Calculated properties

compound  symmetry  method  C44 [GPa]  ν (Hill average)  isotropic aggregate VP [km/s]  polycrystalline shear wave velocity [km/s]  θD^el [K]
Ge2 Ni3 Pd1  P4mm  PET-OMat-S (machine-learned potential)  20.32  0.407  4.785  1.898  271.0
Ba2 O4 Y1  I4/mmm  DFT-PBEsol  36.20  0.291  5.056  2.747  348.5
Cd2 Hg2 S1 Se3  P3m1  MACE-MPA-0 (machine-learned potential)  11.08  0.359  3.027  1.419  153.6
Cd1 Mo1 O8 Sr1 W1  I-4  PET-OMat-S (machine-learned potential)  13.96  0.374  4.093  1.836  255.1
S1 Sr3 Te2  I4/mmm  PET-OMat-S (machine-learned potential)  16.95  0.236  3.872  2.276  230.2
C2 Mo1 Ta1  P63/mmc  PET-OMat-S (machine-learned potential)  177.3  0.258  7.093  4.052  602.0
ordered Sc0.6In0.4N  I4/mmm  PET-OMAD-S (machine-learned potential)  120.3  0.236  7.509  4.417  641.1
Ag1 Pd2 Zn1  P4/mmm  PET-OMat-S (machine-learned potential)  71.47  0.360  4.139  1.935  260.1
K2SnH6  P-3m1  PET-OMat-S+D3(BJ) (machine-learned potential)  12.11  0.228  3.775  2.242  307.5
Ga2 N5 Sc2 Y1  R-3m  PET-OMAD-S (machine-learned potential)  68.82  0.322  7.114  3.649  546.3
Al8 Hf1 Y3  P3m1  MACE-MPA-0 (machine-learned potential)  65.02  0.217  6.081  3.656  446.8
Ge3 Os1 Sm1  I4mm  PET-OMat-S (machine-learned potential)  35.88  0.328  4.064  2.057  252.8